Calculated properties

Compound & Case & Functional & Remark & Result \\
\hline
α-cristobalite SiO2(101) with 4.9 single silanols per nm² & reaction O-WCl4* + H2O2 → O-WCl3(OOH)* + HCl (co-reactant's ligand exchange; following O-H* + WCl5 → O-WCl4* + HCl; the grafted W is bonded to one O and one OH of the surface), 1.63 nm² cell & r2SCAN+rVV10 & the saddle may be that of another motion & Bader charge of the reacting W atom at the transition state 2.50 e; Bader charge of the reacting Cl atom at the transition state -0.42 e \\
uncovered monoclinic WO3 (001) & ligand transfer O* + SO2Cl2 → O-SO2Cl* + Cl*, which hands Cl to a top W atom (originally bonded to 5 O), surface unit cell of 1.08 nm² & r2SCAN+rVV10 & - & Bader charge of the reacting W atom at the transition state 3.13 e; Bader charge of the reacting O atom at the transition state -0.90 e; Bader charge of the reacting S atom at the transition state 2.96 e; Bader charge of the reacting Cl atom at the transition state -0.45 e \\